DFT results

We ran r²SCAN+rVV10 on SnS2O6F2 in P21/c and found that its isochoric specific heat capacity (298 K) is 0.582 J g⁻¹ K⁻¹. We ran r²SCAN on RbLi2Ga2(BO3)3 in P2/c and found that its isochoric specific heat capacity (298 K) is 0.648 J g⁻¹ K⁻¹. When LuMoO4Cl in P-1 is calculated with r²SCAN, the isochoric specific heat capacity (298 K) is 0.370 J g⁻¹ K⁻¹. We ran r²SCAN on zirconium(IV) oxide in Pnma and found that its isochoric specific heat capacity (298 K) is 0.452 J g⁻¹ K⁻¹. We ran r²SCAN on stannite-type CZSiS and found that its isochoric specific heat capacity (298 K) is 0.501 J g⁻¹ K⁻¹. When Co3O2F4 in P21/c is calculated with r²SCAN+U, the isochoric specific heat capacity (298 K) is 0.641 J g⁻¹ K⁻¹. When SrCoAs2O7 in P21/c is calculated with r²SCAN+U, the isochoric specific heat capacity (298 K) is 0.497 J g⁻¹ K⁻¹. When Li5GaS4 in P21/m is calculated with r²SCAN, the isochoric specific heat capacity (298 K) is 0.932 J g⁻¹ K⁻¹. When Sc3IrO6 in R-3 is calculated with r²SCAN, the isochoric specific heat capacity (298 K) is 0.445 J g⁻¹ K⁻¹. When Li2ZnW2O8 in P-1 is calculated with r²SCAN, the isochoric specific heat capacity (298 K) is 0.416 J g⁻¹ K⁻¹. We ran r²SCAN on plutonium(III) orthophosphate in P21/c and found that its isochoric specific heat capacity (298 K) is 0.299 J g⁻¹ K⁻¹. We ran r²SCAN on diyttrium trisulfate in R-3c and found that its isochoric specific heat capacity (298 K) is 0.589 J g⁻¹ K⁻¹. We ran r²SCAN+rVV10 on Tl2SbF5 in Cmcm and found that its isochoric specific heat capacity (298 K) is 0.293 J g⁻¹ K⁻¹. When palladium(II) sulfite in P21/m is calculated with r²SCAN+rVV10, the isochoric specific heat capacity (298 K) is 0.457 J g⁻¹ K⁻¹. When Ca3Al2N4 in C2/c is calculated with r²SCAN, the isochoric specific heat capacity (298 K) is 0.728 J g⁻¹ K⁻¹. We ran r²SCAN on güggenite (Cu2MgO3) and found that its isochoric specific heat capacity (298 K) is 0.595 J g⁻¹ K⁻¹.